{"formula": "near-surface O out-diffusion in Rh(100)", "case": "weakest-bound of 6 O adatoms per supercell (10.4 atoms/nm²), from its preferred site 2.15 to 4.3 Å below the surface to its preferred subsurface site in the top 2.15 Å, others still adsorbed", "xc": "RPBE on rescaled rev-vdW-DF2 geometries", "remark": "not checked against measurements; the layer reconstructs the surface, and other reconstructions may be lower; not the effective barrier, as the route passes a lower minimum that would trap the atom", "ETS − EIS without zero-point energy [eV]": 1.09}
{"formula": "near-surface O out-diffusion in Pt(111)", "case": "weakest-bound of 7 O adatoms per supercell (14.8 atoms/nm²), from its preferred site 2.15 to 4.3 Å below the surface to its preferred subsurface site in the top 2.15 Å, others still adsorbed", "xc": "rev-vdW-DF2", "remark": "not checked against measurements; metastable, as a structure with a displaced host atom lies lower; the saddle leads to a state with a displaced host atom; not the effective barrier, as the route passes a lower minimum that would trap the atom", "ETS − EIS without zero-point energy [eV]": 0.60}
{"formula": "N out-diffusion at Al-terminated NiAl(100)", "case": "7 N* per cell, areal density 10.6 nm⁻², weakest-binding N emerging from its minimum-energy site ≤ 2.15 Å deep to its minimum-energy surface site, other N* staying adsorbed", "xc": "RPBE on rescaled rev-vdW-DF2 geometries", "remark": "not checked against measurements; metastable, as a structure with another adatom moved lies lower; not the effective barrier, as the route passes a lower minimum that would trap the atom", "ETS − EIS without zero-point energy [eV]": 2.90}
{"formula": "oxygen in-diffusion at Ru(10-10)", "case": "1.4 O/nm², most stable site at depth ≤ 2.15 Å → most stable site at 2.15–4.3 Å depth", "xc": "BEEF-vdW on rescaled rev-vdW-DF2 geometries", "remark": "not checked against measurements; not the effective barrier, as the route passes a lower minimum that would trap the atom", "ETS − EIS without zero-point energy [eV]": 1.71}
{"formula": "penetration of atomic fluorine into the silicon-terminated (112) surface of tetragonal-phase MoSi2", "case": "most weakly bound atom of a 4.8 atoms/nm² F adlayer (4 per cell), the rest remaining adsorbed, from its most stable subsurface site within 2.15 Å of the surface to its most stable site at a depth of 2.15–4.3 Å", "xc": "rev-vdW-DF2", "remark": "not checked against measurements; a host atom moved far off its site; not the effective barrier, as the route passes a lower minimum that would trap the atom", "ETS − EIS without zero-point energy [eV]": 3.02}
{"formula": "P in-diffusion at Al/Sc-terminated Al3Sc(111)", "case": "1.1 P/nm², most stable site at depth ≤ 2.15 Å → most stable site at 2.15–4.3 Å depth", "xc": "RPBE on rescaled rev-vdW-DF2 geometries", "remark": "not checked against measurements; a host atom moved far off its site; metastable, as a structure with a displaced host atom lies over 1 eV lower; the saddle leads to a state with a displaced host atom; not the effective barrier, as the route passes a lower minimum that would trap the atom", "ETS − EIS without zero-point energy [eV]": 1.06}
{"formula": "F out-diffusion at the N-terminated ε-TaN(10-11) surface", "case": "4 F* per cell, areal density 4.8 nm⁻², weakest-binding F emerging from its minimum-energy site ≤ 2.15 Å deep to its minimum-energy surface site, other F* staying adsorbed", "xc": "RPBE on rescaled rev-vdW-DF2 geometries", "remark": "not checked against measurements; metastable, as a structure with a displaced host atom lies lower; the saddle leads to a state with a displaced host atom; not the effective barrier, as the route passes a lower minimum that would trap the atom", "ETS − EIS without zero-point energy [eV]": 0.21}